First-principles data

* aqueous cleavage of the Si-N bond of Si(NH2)2-NH in the ring Si(NH2)2NH(SiH2NH) (a cluster model of silicon nitride) by water, 3 further explicit waters, in pure water, an alternative to the lowest path found, associative path: DLPNO-CCSD(T)/CBS//B3LYP-D4 plus ωB97M-V/SMD solvation (remark: this method missed its lab check; ωB97M-V's Si-N barriers are far below those from measured etch rates) maximum Gibbs energy rise from the reactants or any minimum to a later transition state at 25 °C 81.8 kJ mol⁻¹
* reaction Ir(EtCp)(cod)* → Ir(EtCp)* + cod* on Ir(111) precovered with 7.4 O per nm², 1.61 nm² cell, cod: 1,5-cyclooctadiene: optB88-vdW//rev-vdW-DF2 (remark: the same calculation in rev-vdW-DF2 missed its lab check on clean surfaces' barriers; includes a transfer of charge that depends on the cell, and is probably overstated; DFT didn't follow the whole path) intrinsic activation energy of the surface step, from the adsorbed reactant 1.79 eV
* an isolated pair of neutral Ne and Cl atoms, lowest electronic state found, classical scattering by the repulsive part of the potential, by centre-of-mass energy: scalar-relativistic r2SCAN (remark: not checked against measurements) momentum transfer cross-section σmt at a collision energy of 100 eV 2.31 Å², momentum transfer cross-section σmt at a collision energy of 300 eV 1.31 Å², momentum transfer cross-section σmt at a collision energy of 1000 eV 0.601 Å², momentum transfer cross-section σmt at a collision energy of 3000 eV 0.238 Å²
* thermal ALD of Rh on Rh(111) from RhH(CO)4, then H2O, doses: 10 Pa for 2 s then 100 Pa for 10 s, with 5 s purges: a mean-field microkinetic model on RPBE//rev-vdW-DF2 (worse than guessing on published processes) (remark: this model missed its lab check; the model has no sink for the precursor's carbon, so any that stays limits growth; unlimited, CVD-like growth from an endless supply of gas) net Rh loading per cycle at T = 100 °C 3200 atoms/nm², net Rh loading per cycle at T = 200 °C 160000 atoms/nm², net Rh loading per cycle at T = 300 °C 150000 atoms/nm², net Rh loading per cycle at T = 400 °C 140000 atoms/nm²
* the aqueous cleavage of the Si-N bond of Si(NHSiH3)2F-NHSiH3 (a cluster model of silicon nitride) by HF with acetic acid, 3 further explicit waters, etchant at 1 mol/L, its parts already together, associative path: ωB97M-V/SMD//B3LYP-D4 (remark: this method missed its lab check; the change with temperature is unreliable; ωB97M-V's Si-N barriers are far below those from measured etch rates) maximum Gibbs energy rise from the reactants or any minimum to a later transition state at 80 °C 57.3 kJ mol⁻¹, log10 of the pseudo-first-order Eyring rate constant per bond in s⁻¹ at 80 °C and 1 mol/L preassociated etchant 4.4
* the reactant complex of the gas-phase abstraction AlH(CH3)2 + CH3 → Al(CH3)2 + CH4, doublet: r2SCAN-D4//ωB97X-D3(BJ) (remark: not checked against measurements) H − H(separated reactants) at 298 K -29.9 kJ mol⁻¹
* a-InGaZnO (In:Ga:Zn = 2:1:1), O atom (bonded to 1 In, 1 Ga and 1 Zn; 3.86 Å from the defect) at an O vacancy (charge 0; the missing O was bonded to 4 In; nearest metals In at 1.9 Å, In at 2.2 Å, In at 2.6 Å, In at 2.7 Å and Zn at 3.2 Å): LAK on r2SCAN geometries (remark: such values missed their lab check; a learned potential made the glass) C_Q(¹⁷O) 3.61 MHz
* migration of atomic nitrogen out toward the stepped (321) face of molybdenum, 1.8 N atoms/nm², from its most stable site 2.15 to 4.3 Å deep to that up to 2.15 Å deep: rev-vdW-DF2 overall energy barrier without zero-point correction 0.94 eV, ZPE correction to the activation energy -0.02 eV, pre-exp. factor (300 °C) 6.2e+12 s⁻¹
* non-crystalline In-Ga oxide of metal composition In:Ga = 1:1, O atom (bonded to 1 In and 2 Ga; 3.52 Å from the defect) at interstitial H (charge +1; as a hydroxyl; nearest metals In at 2.6 Å, Ga at 2.8 Å, In at 2.8 Å, Ga at 3.0 Å and Ga at 3.0 Å): HSE06 on r2SCAN geometries (remark: such values missed their lab check; a learned potential made the glass) C_Q(¹⁷O) 5.12 MHz
* HfSiO4 (space group I41/amd), vacancy of O, charge +1, spin 1/2, about Cs symmetry: HSE06 (remark: this charge is never the stable one) total spin-up minus spin-down population of the Hf atoms 0.12 electrons, total spin-up minus spin-down population of the O atoms 0.34 electrons, total spin-up minus spin-down population of the Si atoms 0.54 electrons
* amorphous InGaZnO4 (cooled at 270 K/ps), Ga atom (bonded to 4 O at 1.81 to 1.94 Å), defect-free, quenched sample 3: LAK on r2SCAN geometries (remark: such values missed their lab check; a learned potential made the glass) gallium-71 quadrupolar coupling C_Q 22.6 MHz
* TiN(001)/a-SiO2/TiN(001) (+1.7 O/nm²), Ti atom (bonded to 5 N at 2.02 to 2.15 Å and 1 O at 2.49 Å; in the electrode's outer plane) in a stack: r2SCAN ΔSCF (remark: atoms' shifts narrowly missed their lab check; one small model of the interface) BE(Ti 2p3/2) from the Fermi level after calibration against a single measured line 455.40 eV, Ti 2p BE shift vs. the electrode-interior average 0.31 eV
* HfO2 (space group Pca21), interstitial H next to interstitial H, charge 0, C1 symmetry, local vibrational mode: the 4th highest of 4, mainly a rattling of the whole H2 molecule: r2SCAN fraction of the mode's kinetic energy on one of the two H atoms of the defect 0.66, fraction of the mode's kinetic energy on the other of the two defect H atoms 0.24
* single gas-phase pair of neutral Fe and Cu atoms, lowest electronic state found, spin-unrestricted: scalar-relativistic r2SCAN expectation value of the total spin-squared operator S² at r = 1.2 Å 3.76, expectation value of the total spin-squared operator S² at r = 1.3 Å 8.77, expectation value of the total spin-squared operator S² at r = 1.4 Å 8.78, expectation value of the total spin-squared operator S² at r = 1.5 Å 8.78, expectation value of the total spin-squared operator S² at r = 1.6 Å 8.78, expectation value of the total spin-squared operator S² at r = 1.8 Å 8.79
* elementary step SiCl2I2* + * → SiCl2I* + I* on Mo3Si(110) with Si termination: harmonic transition-state theory on rev-vdW-DF2 (remark: this method missed its lab check on barriers; the barrier may be too low, as DFT didn't follow the whole path; the saddle is mainly another motion than the bond's breaking) log10 of the forward rate constant in s⁻¹ at 200 °C 9.2, log10 of the forward rate constant in s⁻¹ at 300 °C 9.8, log10 of the forward rate constant in s⁻¹ at 400 °C 10.2, log10 of the site-normalized backward rate constant in s⁻¹ at unit coverages, 300 °C 5.6, log10 of the reaction probability per incident gas molecule at 300 °C 0.0
* gas-phase dissociative ionization e⁻ + Al(iPr)Cl → AlCl + iPr⁺ + 2 e⁻: ωB97M-V//ωB97X-D3(BJ) (remark: not checked against measurements) minimum energy thermochemically required for the reaction at 0 K 8.15 eV
* aqueous conversion of [Ni(H3SiO4)2(H2O)4] (octahedral, triplet, ligand bound by 1 O and 1 OH, protonated at O ×5 and coordinated O) to [Ni(H3SiO4)2(H2O)3] (square pyramidal, triplet, ligand bound by 2 O, protonated at O ×6), balanced by liquid water; ligand, in any protonation state: silicate: ωB97M-V/SMD//B3LYP-D4 with no outer waters (remark: not checked against measurements) standard Gibbs energy difference (products − reactants) at 25 °C 12.6 kJ mol⁻¹
* surface step CH2CHCCH2* + O* → CH2CCHCH* + OH* on the (10-15) face of ruthenium: optB88-vdW//rev-vdW-DF2 (remark: not checked against measurements) energy of reaction with all species adsorbed separately 0.03 eV
* monoclinic HZO (space group Pc), Ta_i migration, an ordered alloy, path: the lowest for long-range travel along one line, charge +2: r2SCAN (remark: a rival form or path lies close; the supercell may bias an open shell's anisotropy; it may have changed its form; not checked against measurements) Em at +2% biaxial (001) in-plane strain 2.389 eV
* (101) face of alpha-cristobalite SiO2 carrying 4.9 hydroxyls per square nanometre as single silanols, N atom (in C6H19HfN4; bonded to 2 C and Hf; one of 2 alike) of the adsorbed product of the step O-Hf(NEtMe)3* + N2H4 → O-Hf(NEtMe)2(NHNH2)* + HNEtMe (earlier: Hf(NEtMe)4 binds at O-H and loses NEtMe as HNEtMe), coverage 0.61 per nm²: HSE06 ΔSCF on r2SCAN+rVV10 geometries (remark: its lab check passed, but had no case like this; the product may have lower forms) N 1s XPS binding energy referred to the vacuum level of the surface before adsorption and calibrated to a single measured peak 403.06 eV
* an O vacancy holding two H in amorphous Ga-Zn oxide (Ga:Zn = 1:5), mean over sites: DD-PBE0 + transition-state theory with r2SCAN prefactors (remark: a learned potential made the glass; not checked against measurements) log10 of the lowest-barrier hop rate per second, two H on metals → one H on metal + hydroxyl, charge 0, 100 °C -12.5, log10 of the lowest-barrier hop rate per second, two H on metals → one H on metal + hydroxyl, charge 0, 250 °C -5.2, log10 of the lowest-barrier hop rate per second, two H on metals → one H on metal + hydroxyl, charge 0, 400 °C -1.1
* the third transition state in the aqueous cleavage of the Si-O bond of Si(OH)F2-OSiH3 (a cluster model of SiO2) by F⁻ with NH4⁺, 3 further explicit waters, etchant at 1 mol/L, its parts already together, associative path; at this point: 3 H transfers: ωB97M-V/SMD//B3LYP-D4 Wiberg index of the scissile Si–O bond to the leaving group 0.47, IAO charge on the central Si atom 1.91 e, IAO charge on the leaving O -0.99 e
* O dangling bond (backed by one Si) near the interface of SiO2 on the polar faces of 4H-SiC, 3.3 Å into the amorphous SiO2 from interface 1, the Si face, (0001), of 4H-SiC against SiO2, total charge 0, reaction: O-H → bare O + H in a nearby bond: r2SCAN + transition-state theory with a kT/h prefactor (remark: one path at one site in one model; the bonds that change differ from those named; not checked against measurements) log10 of the zero-point-energy-corrected forward reaction frequency in Hz (s⁻¹) at 125 °C -18.0, log10 of the zero-point-energy-corrected forward reaction frequency in Hz (s⁻¹) at 400 °C -5.1, log10 kr (s⁻¹, ZPE-corrected, T = 125 °C) 2.9, log10 kr (s⁻¹, ZPE-corrected, T = 400 °C) 7.2
* H2O* → OH* + H* on Co/Si-terminated CoSi2(110): optB88-vdW//rev-vdW-DF2 (remark: the same calculation in rev-vdW-DF2 missed its lab check) intrinsic activation energy of the surface step, from the adsorbed reactant 0.62 eV, Ea,app (from the gas-phase reactant) 0.09 eV